## bare copper(111), reaction Hf(NMe2)4 → C8H23HfN4* + H* (by C-H scission; Hf(NMe2)4 = tetrakis(dimethylamido)hafnium) at a full inhibitor layer of acetic acid (bound by AcOH → C2H3O2* + ½ H2; 6.7 per nm²), 10 Pa gas pressure, 1.48 nm² cell
transition-state theory on r²SCAN+rVV10 results
remark: not checked against measurements; the inhibitors move aside, over an unknown barrier; with estimated vibrations
k_B T² d ln k/dT for the reaction from the adsorbed state at 250 °C: 1.06 eV
log10(ν / s⁻¹) of the reaction out of the adsorbed state at 250 °C: 9.9
log10 of the rate constant from the adsorbed state in s⁻¹ at 250 °C: -0.3
base-10 logarithm of the reverse rate coefficient in s⁻¹ at 250 °C: 4.6
log10 of the reaction probability per surface collision at 250 °C: -14.9

## a-Si3N4 slab terminated by NH2 (4.3 nm⁻²) and NH (4.3 nm⁻²), reaction Ru(tmm)(CO)3 → Ru(tmm)(CO)2* + CO (Ru(tmm)(CO)3 = tricarbonyl(trimethylenemethane)ruthenium) at a full inhibitor layer of trichloro(propyl)silane (bound by Si(nPr)Cl3 + H* → SiC3H7Cl2* + HCl; 2.6 per nm²), 10 Pa gas pressure, 1.16 nm² cell
transition-state theory on rev-vdW-DF2//r²SCAN+rVV10 results
remark: not checked against measurements; a higher saddle may lie on the way; from a constrained structure, not a true saddle; its edge-sharing tetrahedra may be unusually reactive; one patch of a glass that a learned potential made; the slab has a lower form; with estimated vibrations
k_B T² d ln k/dT for the reaction from the adsorbed state at 250 °C: 2.55 eV
log10 of the rate constant from the adsorbed state in s⁻¹ at 250 °C: -11.1
base-10 logarithm of the reverse rate coefficient in s⁻¹ at 250 °C: 5.9
log10 of the reaction probability per surface collision at 250 °C: -24.4

## bare tungsten(110), reaction HfCp(NMe2)3 → C11H22HfN3* + H* (by C-H scission; HfCp(NMe2)3 = (cyclopentadienyl)tris(dimethylamido)hafnium) at a full inhibitor layer of hexafluoroacetylacetone (enol) (bound by Hhfac → C5HO2F6* + ½ H2; 2.0 per nm²), less one molecule per cell,, 10 Pa gas pressure, 1.48 nm² cell
transition-state theory on r²SCAN+rVV10 results
remark: not checked against measurements; an unconfirmed saddle; with estimated vibrations
k_B T² d ln k/dT for the reaction from the adsorbed state at 250 °C: 1.07 eV
log10(ν / s⁻¹) of the reaction out of the adsorbed state at 250 °C: 13.1
log10 of the rate constant from the adsorbed state in s⁻¹ at 250 °C: 2.8
base-10 logarithm of the reverse rate coefficient in s⁻¹ at 250 °C: -1.0
log10 of the reaction probability per surface collision at 250 °C: 0.0

## bare ruthenium(0001), reaction Ru(tmm)(CO)3 → C7H5O3Ru* + H* (by C-H scission; Ru(tmm)(CO)3 = tricarbonyl(trimethylenemethane)ruthenium) at a full inhibitor layer of ethanol (bound by EtOH → C2H5O* + ½ H2; 5.7 per nm²), 10 Pa gas pressure, 1.57 nm² cell
transition-state theory on optB88-vdW//r²SCAN+rVV10 results
remark: not checked against measurements; an unconfirmed saddle; the inhibitors move aside, over an unknown barrier; with estimated vibrations
k_B T² d ln k/dT for the reaction from the adsorbed state at 250 °C: 1.26 eV
log10 of the rate constant from the adsorbed state in s⁻¹ at 250 °C: 0.3
base-10 logarithm of the reverse rate coefficient in s⁻¹ at 250 °C: 7.9
log10 of the reaction probability per surface collision at 250 °C: -12.8

## amorphous SiO2 with 4.1 OH per nm², carrying the product of O-H* + Mo(PhEt)2 → O-Mo(PhEt)(PhEt·H)*, reaction Mo(PhEt)(PhEt·H)* + H2 → MoH(PhEt)* + PhEt·H2, 10 Pa gas pressure, 1.45 nm² cell
transition-state theory on rev-vdW-DF2//r²SCAN+rVV10 results
remark: not checked against measurements; a lower path may exist; one patch of a glass that a learned potential made; the precursor's own reaction is doubtful; the slab has a lower form; with estimated vibrations
k_B T² d ln k/dT for the reaction from the adsorbed state at 250 °C: 0.86 eV
log10 of the rate constant from the adsorbed state in s⁻¹ at 250 °C: 2.9
base-10 logarithm of the reverse rate coefficient in s⁻¹ at 250 °C: 10.7
log10 of the reaction probability per surface collision at 250 °C: -13.9

## amorphous Al2O3 with 7.2 OH/nm², reaction Mo(C6H6)2 → Mo(C6H6)* + C6H6 at a full inhibitor layer of bis(dimethylamino)dimethylsilane (bound by SiMe2(NMe2)2 + H* → SiC4H12N* + C2H7N; 1.8 per nm²), less one molecule per cell,, 10 Pa gas pressure, 1.11 nm² cell
transition-state theory on optB88-vdW//r²SCAN+rVV10 results
remark: not checked against measurements; from a constrained structure, not a true saddle; one patch of a glass that a learned potential made; the slab has a lower form; the true top may be higher; with estimated vibrations
k_B T² d ln k/dT for the reaction from the adsorbed state at 250 °C: 0.96 eV
log10 of the rate constant from the adsorbed state in s⁻¹ at 250 °C: 4.3

## bare amorphous HfO2, reaction [C4H9S]* + MoO2Cl2 → Cl* + [C4H9S]MoO2Cl at a full inhibitor layer of butanethiol (bound by BuSH → C4H9S* + H*; 0.8 per nm²), 1.19 nm² cell, gas at 10 Pa
transition-state theory on optB88-vdW//r²SCAN+rVV10 results
remark: not checked against measurements; an unconfirmed saddle; one patch of a glass that a learned potential made; with estimated vibrations
k_B T² d ln k/dT for the reaction from the adsorbed state at 400 °C: 1.29 eV
log10 of the rate constant from the adsorbed state in s⁻¹ at 400 °C: 3.6
log10 of the reaction probability per surface collision at 400 °C: 0.0

## bare TiN(100), reaction WCl5 → WCl4* + Cl* at a full inhibitor layer of acetylacetone (enol) (bound by Hacac → C5H7O2* + ½ H2; 3.4 per nm²), less one molecule per cell,, 1.78 nm² cell, gas at 10 Pa
transition-state theory on rev-vdW-DF2//r²SCAN+rVV10 results
remark: not checked against measurements; from a constrained structure, not a true saddle; with estimated vibrations
k_B T² d ln k/dT for the reaction from the adsorbed state at 400 °C: 0.08 eV
log10 of the rate constant from the adsorbed state in s⁻¹ at 400 °C: 12.6
log10 of the reaction probability per surface collision at 400 °C: 0.0

## bare molybdenum(110), reaction HfCl4 → HfCl3* + Cl* at a full inhibitor layer of pyridine (bound by pyridine → C5H4N* + ½ H2; 4.6 per nm²), 10 Pa gas pressure, 1.54 nm² cell
transition-state theory on rev-vdW-DF2//r²SCAN+rVV10 results
remark: not checked against measurements; with estimated vibrations
k_B T² d ln k/dT for the reaction from the adsorbed state at 250 °C: 1.27 eV
log10 of the rate constant from the adsorbed state in s⁻¹ at 250 °C: 0.9
log10(forward TOF / s⁻¹) at 250 °C, without the back reaction: -10.3